First-principles data

| crystal | symmetry | system | functional | calculated bandgap [eV] |
|---|---|---|---|---|
| SrCaRu₄Ga₁₀ | C2/m | - | DFT (PBEsol) | 0.00 |
| CaZn₂AlSn | F222 | - | HSE06 hybrid DFT | 0.00 |
| ZrTiB₄ | P6/mmm | - | HSE12s | 0.00 |
| (110)-oriented ScNi₂Al surface | Fm3̄m | 8.5 Å film | mBEEF | 0.00 |
| CoMn | Pm3̄m | - | revTPSS | 0.00 |
| (101̄0)-oriented YScN₂ surface | R3̄m | 3.8 Å film | DFT (PBEsol) | 1.64 |
| Sb₂SSeTe | P2₁/m | - | HSE06+D3 | 0.50 |
| Ag₅Sn | - | (010)-oriented film, about 9 Å thick ({110} on the underlying cubic axes), with Cu for the outermost Ag | HISS | 0.00 |
| (110)-oriented Mg₃TiNi₄ surface | P4/mmm | 4.2 Å film | HISS | 0.00 |
| LaYAlGa | I-4m2 | - | DFT (PBEsol) | 0.00 |
| (110)-oriented TiPdZnAl surface | F4̄3m | 8.7 Å film | DFT (PBEsol) | 0.00 |
| Cs₂ThI₆ | - | (111)-oriented film, about 14 Å thick (on the ordered crystal's own axes) | HSE12 | 4.30 |
| CuAg4 | Immm | - | r2SCAN meta-GGA | 0.00 |
| Sr2NiCu | R3m | (11-20) surface, 4.2 Å film | HSE06 hybrid DFT | 0.00 |
| (100)-oriented Mg₆RhAg surface | I4/mmm | 9.1 Å film | sX-LDA | 0.00 |
| (110)-oriented ScPt₅Zn₄ surface | P4/mmm | 4.1 Å film | vdW-DF-C09 | 0.00 |